At the r2SCAN+rVV10 level, the reaction O-H* + MoCl5 → O-MoCl4* + HCl (first ligand exchange) on hydroxylated m-HfO₂(1̄11) with 2.3 terminal and 2.3 bridging OH groups per nm² (periodic surface cell, 1.31 nm²) shows a TS distance between the H and Cl atoms that become bonded of 1.48 Å, a TS distance between the Mo and O atoms that become bonded of 2.19 Å, a transition-state interatomic distance of the O–H bond broken in the reaction of 1.25 Å, a transition-state interatomic distance of the Mo–Cl bond broken in the reaction of 2.92 Å and a lower-bound estimate of the transition structure's imaginary frequency of 686 cm^-1.